First-principles data

## B3N2P (space group Imm2), +1.6% uniaxial strain along [100], other dimensions held
mBJ results
electron band mass: 0.38 m_0

## HfSiO4 (space group I-4m2)
GGA-PBE results
remark: doubtful
electron band mass: 1.71 m_0